Task: estimate the transition-state theory on HSE06-D3(BJ)//r²SCAN+rVV10 result for the reaction Mo(C6H6)2 → Mo(C6H6)* + C6H6 at a full inhibitor layer of bis(dimethylamino)dimethylsilane (bound by SiMe2(NMe2)2 + H* → SiC4H12N* + C2H7N; 1.8 per nm²) on amorphous Al2O3 with 7.2×10¹⁴ OH/cm² (1.11 nm² supercell, gas pressure 10 Pa) (remark: not checked against measurements; a structure isn't fully relaxed; from a constrained structure, not a true saddle; one patch of a glass that a learned potential made; the slab has a lower form; with estimated vibrations).
Answer: common logarithm of the net per-site reaction rate in s⁻¹ at 150 °C, competition from other reactions ignored -20.8, common logarithm of the net per-site reaction rate in s⁻¹ at 250 °C, competition from other reactions ignored -16.2 and common logarithm of the net per-site reaction rate in s⁻¹ at 350 °C, competition from other reactions ignored -13.1